Calculated properties

NaCu6Ta8O24 (space group Pm-3) | r²SCAN | bulk modulus 217 GPa
Al7As3P2S3 (space group #26) | r2SCAN+rVV10 | bulk modulus 62 GPa
W7Re2B4C7 (space group #187) | r²SCAN | bulk modulus 390 GPa
Zn3(OH)2S2 (space group Fdd2) | r2SCAN+rVV10 | bulk modulus 71 GPa